the first intermediate in the aqueous cleavage of the In-N bond of InCl2(H2O)-NHIn(OH)2(H2O) (a cluster model of InN) by H3PO4, 3 further explicit waters, etchant at 1 mol/L, a path on which the metal first binds the new group; at this point: with the bond whole and a new group other than water on the metal
functional: B3LYP-D4/C-PCM
length of the In–N bond to the leaving group: 2.208 angstrom

the transition state in the aqueous cleavage of the In-N bond of InCl2(H2O)-NHIn(OH)2(H2O) (a cluster model of InN) by OH⁻, 3 further explicit waters, etchant at 1 mol/L, hydrolysis; at this point: In-N breaks
functional: B3LYP-D4/C-PCM
length of the In–N bond to the leaving group: 3.067 angstrom
modulus of the imaginary frequency ω_i: 147 cm-1

first transition state in the aqueous cleavage of the In-N bond of In(OH)F(H2O)-NHIn(OH)2(H2O) (a cluster model of InN) by H2O2 (keeping its O-O bond), 3 further explicit waters, etchant at 1 mol/L, a path on which the metal first binds the new group; at this point: In-O forms
functional: B3LYP-D4/C-PCM
length of the In–N bond to the leaving group: 2.199 angstrom
modulus of the imaginary frequency ω_i: 110 cm-1
indium–oxygen separation along the forming bond: 3.041 angstrom
angle θ between the incipient bond and the bond to the leaving group (LG): 101 degrees

saddle point for cleavage of the In-N bond of the In(OH)F(H2O)-NHIn(OH)2(H2O) model cluster of InN by H2O, in aqueous solution, 3 further explicit waters, in pure water, hydrolysis; at this point: In-N breaks and H transfer
functional: B3LYP-D4/C-PCM
length of the In–N bond to the leaving group: 2.970 angstrom
modulus of the imaginary frequency ω_i: 142 cm-1